Within DFT-PBEsol, C substituting for Si at the (110) twin boundary in MnP-type NiSi (one solute atom per 0.68 nm²) (remark: not checked against measurements; the solute relaxes over 1 Å off that site) is found to have a segregation energy from a substitutional site in bulk NiSi (negative if bound) (most stable site) of -0.40 eV.